formula; space group; theory; remark; result
monoclinic Zr5N2 (zirconium nitride); C2/c; r²SCAN; metallic, and in good metals electrons carry most of the heat; "electronic thermal conductivity by Wiedemann Franz at 300 K 7.6 W/(m K); bulk over shear modulus 2.07; longitudinal sound speed 6.17 km/s; transverse sound speed 3.35 km/s; mean sound speed 3.73 km/s; Debye temperature 429 K; minimum lattice thermal conductivity 1.1 W/(m K)"
cubic Cu3Sn4O12 (copper tin oxide); Im-3; r²SCAN; -; volume 11.5 Å³/atom
hexagonal Hf2Co12B7 (hafnium cobalt boride); P-6; r²SCAN; -; "mean Bader charge (Hf) 1.88 e; mean Bader charge (Co) -0.04 e; mean Bader charge (B) -0.47 e"
orthorhombic Y2Zn3Ge (yttrium zinc germanide); Fmmm; r²SCAN; -; "mean Bader basin volume (Y) 16.3 Å³; mean Bader basin volume (Zn) 20.2 Å³; mean Bader basin volume (Ge) 26.1 Å³"
tetragonal ScAlGe2 (scandium aluminum germanide); I4/mmm; r²SCAN; -; "wavelength (dip in reflectance) 660 nm; reflectance (dip in reflectance) 59 %"
Mg2HgZn2Se5; I-4m2; r2SCAN+rVV10; -; "field gradient Vzz (Mg) -0.21 ×10²¹ V/m²; field gradient's asymmetry (Mg) 0.85; quadrupole coupling size (Mg) 1.00 MHz; highest NQR line (Mg) 0.272 MHz; field gradient Vzz (Zn) 1.32 ×10²¹ V/m²; field gradient's asymmetry (Zn) 0.26"
rhombohedral Mg4Pt3Ag intermetallic; R-3m; r²SCAN; -; "wavelength (dip in reflectance) 560 nm; reflectance (dip in reflectance) 65 %"
rhombohedral CsAg(BF4)2; R-3; r²SCAN; -; "mean Bader charge (Cs) 0.96 e; mean Bader charge (Ag) 0.86 e; mean Bader charge (B) 2.52 e; mean Bader charge (F) -0.86 e"
monoclinic AgHgCl4 (silver mercury chloride); P2_1/c; r2SCAN+rVV10; -; magnetic moment 0.00 μB/atom
tetragonal ScPtAu2 intermetallic; I4/mmm; r²SCAN; -; "mean Bader charge (Sc) 1.72 e; mean Bader charge (Pt) -0.78 e; mean Bader charge (Au) -0.47 e"
monoclinic SrPt2As2 (strontium platinum arsenide); P2_1/c; r²SCAN; -; "mean Bader charge (Sr) 1.44 e; mean Bader charge (Pt) -0.68 e; mean Bader charge (As) -0.04 e"
monoclinic RbC4N5; P2_1/c; r²SCAN; -; r2SCAN gap without the coupling 4.15 eV